Simulation summary

Formula; Symmetry; System; Functional; Remark; Lowest optical phonon frequency at Γ (imaginary shown as negative) [1/cm]
C2SiZr; R3m; -; rev-vdW-DF2; -; -99.67
CaCl4Sn; C2/m; -; rev-vdW-DF2; -; 38.13
AlSe; -; sheet; DFT (r2SCAN); -; 63.74
GeO4Zn3; P1; -; SevenNet-0 (machine-learned potential); -; 63.00
antiperovskite InLa3O; Pm-3m; -; BEEF-vdW; -; 84.99
Co9Ta2Ti; R3m; -; EAM (force field); -; 95.11
Ba2ScC4; I4/mmm; -; SevenNet-l3i5 (machine-learned potential); -; -156.4
S2SeY2; R-3m; -; r2SCAN+D3(BJ); -; 66.50
C3H6N8; P-1; -; r2SCAN+D3(BJ); -; 51.60
Ca3Cu2Hg2P4; P-3m1; -; DFT (PBEsol); -; 34.66
As5BiS2Te7; Cm; -; rVV10; -; -54.87
Cu4O5U; I4/m; -; DFT (PBEsol); -; -144.8
C14H22Cl2Cu2N4O2; P-1; -; r2SCAN+D3(BJ); -; 40.05
ordered Cd0.75Mg0.25S0.75Se0.25; P4/mmm; -; PET-MAD-S 1.6 (machine-learned potential); -; 54.33
FeK2O6Se2; R-3m; -; DFT (PBEsol); -; 49.61
RuTi3; Pm-3n; -; PET-MAD-S 1.6 (machine-learned potential); -; 125.7
S5SeSn2Ti; Cm; -; PET-OMat-S+D3(BJ) (machine-learned potential); -; -42.67
Cu2FeIr9; P4/mmm; -; PET-OMat-S (machine-learned potential); -; 49.52
SrCr2NiF8; Cmmm; -; MACE-MPA-0 (machine-learned potential); -; -221.4
Al2NiRu; P4/mmm; -; optB86b-vdW; -; 160.9
AlCoNbNi; F-43m; -; DFT (LDA); doubtful; 85.43
AgCuGeHgTe4; Ama2; -; PET-OMat-S (machine-learned potential); -; 19.94
IrMgMnPt; F-43m; -; DFT (PBEsol); not the ground state; 131.8
NiAs-type titanium monosulfide; -; -; hybrid DFT (HSE06); -; 259.7